First-principles data

formula  symmetry  system  theory  remark  result
K3As  P6_3/mmc  negative charge carriers (e⁻)  r²SCAN+SOC  The undoped crystal's own electrons and holes change the coefficient by 10 μV/K or more up to 10¹⁸ per cm³ at 600 K and up to 10¹⁹ at 900 K, and the second set's often at heavier doping and lower temperature too. Those values hang on the gap, and on giving electrons and holes the same relaxation time. r2SCAN usually makes a gap too narrow. HSE06 gives these bands a gap of 0.71 eV  thermoelectric power at 600 K and a carrier density of 1e+18 cm⁻³ -322 μV/K; thermoelectric power at 600 K and a carrier density of 1e+19 cm⁻³ -177 μV/K; thermoelectric power at 600 K and a carrier density of 1e+20 cm⁻³ -61 μV/K
Bi2MgBa2  Cmc2_1  negative charge carriers (e⁻)  HSE06+SOC  -  thermoelectric power at 600 K and a carrier density of 1e+18 cm⁻³ -399 μV/K; thermoelectric power at 600 K and a carrier density of 1e+19 cm⁻³ -238 μV/K; thermoelectric power at 600 K and a carrier density of 1e+20 cm⁻³ -109 μV/K
NaCa4B3O9  Ama2  holes  HSE06+SOC  The holes are so heavy that they may hop rather than move in bands, which the calculation assumes  thermoelectric power at 600 K and a carrier density of 1e+18 cm⁻³ 768 μV/K; thermoelectric power at 600 K and a carrier density of 1e+19 cm⁻³ 570 μV/K; thermoelectric power at 600 K and a carrier density of 1e+20 cm⁻³ 371 μV/K; thermoelectric power at 600 K and a carrier density of 1e+21 cm⁻³ 166 μV/K
double perovskite ReSr2LiO6  I4/m  negative charge carriers (e⁻)  HSE06+SOC  -  thermoelectric power at 600 K and a carrier density of 1e+18 cm⁻³ -707 μV/K; thermoelectric power at 600 K and a carrier density of 1e+19 cm⁻³ -509 μV/K; thermoelectric power at 600 K and a carrier density of 1e+20 cm⁻³ -314 μV/K; thermoelectric power at 600 K and a carrier density of 1e+21 cm⁻³ -142 μV/K
NaSH  P2_1/m  holes  r²SCAN+SOC  -  thermoelectric power at 600 K and a carrier density of 1e+18 cm⁻³ 780 μV/K; thermoelectric power at 600 K and a carrier density of 1e+19 cm⁻³ 581 μV/K; thermoelectric power at 600 K and a carrier density of 1e+20 cm⁻³ 384 μV/K; thermoelectric power at 600 K and a carrier density of 1e+21 cm⁻³ 195 μV/K
triclinic Mg2B2O5  -  holes  HSE06+SOC  -  thermoelectric power at 600 K and a carrier density of 1e+18 cm⁻³ 789 μV/K; thermoelectric power at 600 K and a carrier density of 1e+19 cm⁻³ 591 μV/K; thermoelectric power at 600 K and a carrier density of 1e+20 cm⁻³ 392 μV/K; thermoelectric power at 600 K and a carrier density of 1e+21 cm⁻³ 192 μV/K
CdCu2GeTe2S2  C2  holes  HSE06+SOC  -  thermoelectric power at 600 K and a carrier density of 1e+18 cm⁻³ 560 μV/K; thermoelectric power at 600 K and a carrier density of 1e+19 cm⁻³ 367 μV/K; thermoelectric power at 600 K and a carrier density of 1e+20 cm⁻³ 206 μV/K; thermoelectric power at 600 K and a carrier density of 1e+21 cm⁻³ 103 μV/K
gray tin (Sn)  -  holes  r²SCAN+SOC  The undoped crystal's own electrons and holes change the coefficient by 10 μV/K or more up to 10¹⁹ per cm³ at 300 K, up to 10²⁰ at 600 K and up to 10²⁰ at 900 K, and the second set's often at heavier doping and lower temperature too. Those values, of which some even have their sign reversed, hang on the overlap, and on giving electrons and holes the same relaxation time. r2SCAN can close a real gap. HSE06 gives these bands no gap  thermoelectric power at 600 K and a carrier density of 1e+18 cm⁻³ -86 μV/K; thermoelectric power at 600 K and a carrier density of 1e+19 cm⁻³ -78 μV/K; thermoelectric power at 600 K and a carrier density of 1e+20 cm⁻³ 39 μV/K; thermoelectric power at 600 K and a carrier density of 1e+21 cm⁻³ 48 μV/K
Mg7Si8O22(O2)  C2/m  holes  r²SCAN+SOC  The holes are so heavy that they may hop rather than move in bands, which the calculation assumes  thermoelectric power at 600 K and a carrier density of 1e+18 cm⁻³ 723 μV/K; thermoelectric power at 600 K and a carrier density of 1e+19 cm⁻³ 525 μV/K; thermoelectric power at 600 K and a carrier density of 1e+20 cm⁻³ 325 μV/K; thermoelectric power at 600 K and a carrier density of 1e+21 cm⁻³ 106 μV/K
grossite (Al4CaO7)  -  negative charge carriers (e⁻)  HSE06+SOC  -  thermoelectric power at 600 K and a carrier density of 1e+18 cm⁻³ -481 μV/K; thermoelectric power at 600 K and a carrier density of 1e+19 cm⁻³ -286 μV/K; thermoelectric power at 600 K and a carrier density of 1e+20 cm⁻³ -115 μV/K
LaPdSbO6  P312  holes  HSE06+SOC  -  thermoelectric power at 600 K and a carrier density of 1e+18 cm⁻³ 802 μV/K; thermoelectric power at 600 K and a carrier density of 1e+19 cm⁻³ 604 μV/K; thermoelectric power at 600 K and a carrier density of 1e+20 cm⁻³ 407 μV/K; thermoelectric power at 600 K and a carrier density of 1e+21 cm⁻³ 218 μV/K
RbAuS2O8  P-1  negative charge carriers (e⁻)  r²SCAN+SOC  The electrons are so heavy that they may hop rather than move in bands, which the calculation assumes  thermoelectric power at 600 K and a carrier density of 1e+18 cm⁻³ -806 μV/K; thermoelectric power at 600 K and a carrier density of 1e+19 cm⁻³ -608 μV/K; thermoelectric power at 600 K and a carrier density of 1e+20 cm⁻³ -409 μV/K; thermoelectric power at 600 K and a carrier density of 1e+21 cm⁻³ -204 μV/K
ordered InAs0.875P0.125  F-43m  holes  r²SCAN+SOC  The undoped crystal's own electrons and holes change the coefficient by 10 μV/K or more up to 10¹⁸ per cm³ at 300 K, up to 10¹⁹ at 600 K and up to 10¹⁹ at 900 K, and the second set's often at heavier doping and lower temperature too. Those values, of which some even have their sign reversed, hang on the gap, and on giving electrons and holes the same relaxation time. r2SCAN usually makes a gap too narrow. HSE06 gives these bands a gap of 0.47 eV  thermoelectric power at 600 K and a carrier density of 1e+18 cm⁻³ -48 μV/K; thermoelectric power at 600 K and a carrier density of 1e+19 cm⁻³ 310 μV/K; thermoelectric power at 600 K and a carrier density of 1e+20 cm⁻³ 189 μV/K; thermoelectric power at 600 K and a carrier density of 1e+21 cm⁻³ 77 μV/K
C2H6Ag2N12  C2/c  holes  r²SCAN+SOC  The undoped crystal's own electrons and holes change the coefficient by 10 μV/K or more up to 10¹⁸ per cm³ at 600 K and up to 10¹⁹ at 900 K, and the second set's often at heavier doping and lower temperature too. Those values hang on the gap, and on giving electrons and holes the same relaxation time. r2SCAN usually makes a gap too narrow. HSE06 gives these bands a gap of 1.70 eV  thermoelectric power at 600 K and a carrier density of 1e+18 cm⁻³ 621 μV/K; thermoelectric power at 600 K and a carrier density of 1e+19 cm⁻³ 446 μV/K; thermoelectric power at 600 K and a carrier density of 1e+20 cm⁻³ 252 μV/K; thermoelectric power at 600 K and a carrier density of 1e+21 cm⁻³ 94 μV/K
Hf2ZrN4  Cmcm  holes  HSE06+SOC  -  thermoelectric power at 600 K and a carrier density of 1e+18 cm⁻³ 611 μV/K; thermoelectric power at 600 K and a carrier density of 1e+19 cm⁻³ 427 μV/K; thermoelectric power at 600 K and a carrier density of 1e+20 cm⁻³ 235 μV/K; thermoelectric power at 600 K and a carrier density of 1e+21 cm⁻³ 83 μV/K
HgAg2SiO4  Fmm2  negative charge carriers (e⁻)  r²SCAN+SOC  The undoped crystal's own electrons and holes change the coefficient by 10 μV/K or more up to 10¹⁹ per cm³ at 300 K, up to 10¹⁹ at 600 K and up to 10²⁰ at 900 K, and the second set's often at heavier doping and lower temperature too. Those values hang on the gap, and on giving electrons and holes the same relaxation time. r2SCAN usually makes a gap too narrow. HSE06 gives these bands a gap of 1.09 eV  thermoelectric power at 600 K and a carrier density of 1e+18 cm⁻³ -85 μV/K; thermoelectric power at 600 K and a carrier density of 1e+19 cm⁻³ -91 μV/K; thermoelectric power at 600 K and a carrier density of 1e+20 cm⁻³ -87 μV/K